Calculated properties

the C–Hg pair (neutral atoms, isolated) (unrestricted formalism, lowest electronic state obtained) was studied in scalar-relativistic r²SCAN, where its net number of unpaired spins (0.5 Å apart) equals 2, its net number of unpaired spins (0.6 Å apart) equals 2, its net number of unpaired spins (0.7 Å apart) equals 2, its net number of unpaired spins (0.8 Å apart) equals 2, its net number of unpaired spins (0.9 Å apart) equals 2 and its net number of unpaired spins (1 Å apart) equals 2.
an isolated pair of neutral H and Ca atoms (lowest electronic state found, spin-unrestricted) was studied in scalar-relativistic CCSD(T) (remark: unlike r2SCAN's), where its net number of unpaired spins (0.125 Å apart) equals 1.
Within scalar-relativistic r²SCAN, the As–W pair (neutral atoms, isolated) (unrestricted formalism, lowest electronic state obtained) is found to have a net number of unpaired spins (0.8 Å apart) of 1, a net number of unpaired spins (0.9 Å apart) of 1, a net number of unpaired spins (1 Å apart) of 1, a net number of unpaired spins (1.1 Å apart) of 1, a net number of unpaired spins (1.3 Å apart) of 3 and a net number of unpaired spins (1.4 Å apart) of 3.
the Sr–Pd pair (neutral atoms, isolated) (unrestricted formalism, lowest electronic state obtained) was studied in scalar-relativistic LDA (remark: unlike r2SCAN's), where its net number of unpaired spins (0.45 Å apart) equals 2, its net number of unpaired spins (0.6 Å apart) equals 0.00 and its net number of unpaired spins (0.7 Å apart) equals 0.00.
the Nb–Ru pair (neutral atoms, isolated) (unrestricted formalism, lowest electronic state obtained) was studied in scalar-relativistic r²SCAN, where its net number of unpaired spins (1.4 Å apart) equals 1, its net number of unpaired spins (1.5 Å apart) equals 1 and its net number of unpaired spins (1.8 Å apart) equals 1.
an isolated pair of neutral Li and Pd atoms (lowest electronic state found, spin-unrestricted) was studied in scalar-relativistic r²SCAN, where its net number of unpaired spins (1.4 Å apart) equals 1, its net number of unpaired spins (1.5 Å apart) equals 1, its net number of unpaired spins (1.6 Å apart) equals 1 and its net number of unpaired spins (1.8 Å apart) equals 1.
Within scalar-relativistic LDA, the Te–Os pair (neutral atoms, isolated) (unrestricted formalism, lowest electronic state obtained) (remark: unlike r2SCAN's) is found to have a net number of unpaired spins (0.6 Å apart) of 2 and a net number of unpaired spins (1.8 Å apart) of 0.00.
Within scalar-relativistic r²SCAN, the Co–Ag pair (neutral atoms, isolated) (unrestricted formalism, lowest electronic state obtained) is found to have a net number of unpaired spins (0.8 Å apart) of 0.00, a net number of unpaired spins (0.9 Å apart) of 0.00, a net number of unpaired spins (1.2 Å apart) of 2, a net number of unpaired spins (1.3 Å apart) of 2, a net number of unpaired spins (1.4 Å apart) of 2 and a net number of unpaired spins (1.5 Å apart) of 2.
Within scalar-relativistic ωB97M-V, the Ca–Pb pair (neutral atoms, isolated) (unrestricted formalism, lowest electronic state obtained) (remark: unlike r2SCAN's) is found to have a net number of unpaired spins (1 Å apart) of 0.00 and a net number of unpaired spins (2 Å apart) of 0.00.
the H–Cs pair (neutral atoms, isolated) (unrestricted formalism, lowest electronic state obtained) was studied in scalar-relativistic CCSD(T) (remark: less sure, as one determinant describes the pair poorly; unlike r2SCAN's), where its net number of unpaired spins (0.3 Å apart) equals 0.00.
the Y–Ta pair (neutral atoms, isolated) (unrestricted formalism, lowest electronic state obtained) was studied in scalar-relativistic Hartree-Fock (remark: unlike r2SCAN's), where its net number of unpaired spins (2.2 Å apart) equals 6.
Within scalar-relativistic CCSD(T), the Ti–Lu pair (neutral atoms, isolated) (unrestricted formalism, lowest electronic state obtained) (remark: less sure, as one determinant describes the pair poorly; unlike r2SCAN's) is found to have a net number of unpaired spins (2 Å apart) of 1.
the Al–Sb pair (neutral atoms, isolated) (unrestricted formalism, lowest electronic state obtained) was studied in scalar-relativistic MP2 (remark: unlike r2SCAN's), where its net number of unpaired spins (2.2 Å apart) equals 0.00.
an isolated pair of neutral In and I atoms (lowest electronic state found, spin-unrestricted) was studied in scalar-relativistic LDA (remark: unlike r2SCAN's), where its net number of unpaired spins (0.6 Å apart) equals 2.
Within scalar-relativistic r²SCAN, the Cl–Se pair (neutral atoms, isolated) (unrestricted formalism, lowest electronic state obtained) is found to have a net number of unpaired spins (0.2 Å apart) of 3, a net number of unpaired spins (0.25 Å apart) of 3, a net number of unpaired spins (0.3 Å apart) of 3, a net number of unpaired spins (0.35 Å apart) of 3, a net number of unpaired spins (0.4 Å apart) of 3 and a net number of unpaired spins (0.45 Å apart) of 3.
Within scalar-relativistic MP2, an isolated pair of neutral Kr and In atoms (lowest electronic state found, spin-unrestricted) (remark: unlike r2SCAN's) is found to have a net number of unpaired spins (0.6 Å apart) of 1.
the K–Co pair (neutral atoms, isolated) (unrestricted formalism, lowest electronic state obtained) was studied in scalar-relativistic r²SCAN, where its net number of unpaired spins (1.1 Å apart) equals 0.00, its net number of unpaired spins (1.2 Å apart) equals 0.00, its net number of unpaired spins (1.3 Å apart) equals 0.00, its net number of unpaired spins (1.4 Å apart) equals 0.00, its net number of unpaired spins (1.5 Å apart) equals 0.00 and its net number of unpaired spins (1.6 Å apart) equals 2.
the Sc–I pair (neutral atoms, isolated) (unrestricted formalism, lowest electronic state obtained) was studied in scalar-relativistic CCSD(T) (remark: less sure, as one determinant describes the pair poorly; unlike r2SCAN's), where its net number of unpaired spins (2.4 Å apart) equals 0.00.
the O–Ge pair (neutral atoms, isolated) (unrestricted formalism, lowest electronic state obtained) was studied in scalar-relativistic r²SCAN, where its net number of unpaired spins (0.45 Å apart) equals 0.00, its net number of unpaired spins (0.5 Å apart) equals 2, its net number of unpaired spins (0.6 Å apart) equals 2, its net number of unpaired spins (0.7 Å apart) equals 2, its net number of unpaired spins (0.8 Å apart) equals 0.00 and its net number of unpaired spins (0.9 Å apart) equals 0.00.
the Fe–Cu pair (neutral atoms, isolated) (unrestricted formalism, lowest electronic state obtained) was studied in scalar-relativistic r²SCAN (remark: spin-contaminated, so the true ground state's may differ), where its net number of unpaired spins (0.5 Å apart) equals 1.
Within scalar-relativistic r²SCAN, the Br–Rh pair (neutral atoms, isolated) (unrestricted formalism, lowest electronic state obtained) is found to have a net number of unpaired spins (1.6 Å apart) of 2, a net number of unpaired spins (1.8 Å apart) of 2, a net number of unpaired spins (2 Å apart) of 2 and a net number of unpaired spins (2.2 Å apart) of 2.
Within scalar-relativistic r²SCAN, the Cr–Tl pair (neutral atoms, isolated) (unrestricted formalism, lowest electronic state obtained) is found to have a net number of unpaired spins (0.3 Å apart) of 1, a net number of unpaired spins (0.35 Å apart) of 1, a net number of unpaired spins (0.4 Å apart) of 1, a net number of unpaired spins (0.45 Å apart) of 1, a net number of unpaired spins (0.5 Å apart) of 1 and a net number of unpaired spins (0.6 Å apart) of 1.
the Al–Ir pair (neutral atoms, isolated) (unrestricted formalism, lowest electronic state obtained) was studied in scalar-relativistic r²SCAN, where its net number of unpaired spins (0.25 Å apart) equals 0.00, its net number of unpaired spins (0.3 Å apart) equals 2, its net number of unpaired spins (0.35 Å apart) equals 2, its net number of unpaired spins (0.4 Å apart) equals 0.00, its net number of unpaired spins (0.45 Å apart) equals 0.00 and its net number of unpaired spins (0.5 Å apart) equals 0.00.
an isolated pair of neutral Be and Zn atoms (lowest electronic state found, spin-unrestricted) was studied in scalar-relativistic ωB97M-V (remark: unlike r2SCAN's), where its net number of unpaired spins (1.6 Å apart) equals 0.00.